Simulation summary

At the SevenNet-0 (machine-learned potential) level, RbRuF6 (11-20) [#166] (3.9 Å thick film) shows a surface energy of 0.10 J/m².
At the PET-OMat-S (machine-learned potential) level, ZrNbNiP (010) [#11] (8.9 Å thick film) shows a surface energy of 2.15 J/m².
According to PBEsol, Sr3Cu2Sn4 (110) [#12] (8.5 Å thick film) has a surface energy of 0.80 J/m².
According to HSEsol, TiIn (100) [#51] (9.7 Å thick film) (remark: doubtful: it includes the strain energy of another functional's geometry) has a surface energy of 1.35 J/m².
At the SOGGA level, YSc2S3 (11-20) [#164] (3.7 Å thick film) (remark: doubtful: it includes the strain energy of another functional's geometry) shows a surface energy of 1.20 J/m².
According to PET-OMat-S (machine-learned potential), MgZnSe2 (110) [#122] (6.2 Å thick film) has a surface energy of 0.40 J/m².
At the AM05 level, the (010) surface of AuZn5 [P21/m] (4.0 Å film) (remark: doubtful: it includes the strain energy of another functional's geometry) shows a surface energy of 1.54 J/m².
At the WC level, MnFeAl2 (110) [#225] (8.2 Å thick film) (remark: doubtful: it includes the strain energy of another functional's geometry) shows a surface energy of 1.94 J/m².